Computed values

compound, theory, remark, segregation energy of the defect from the RuAl lattice interior (negative = trapped at the boundary) [eV]
diffusion of the interstitial F along the Σ3 (112)[1-10] symmetric tilt grain boundary in CsCl-type RuAl, PBEsol, not checked against measurements, -1.29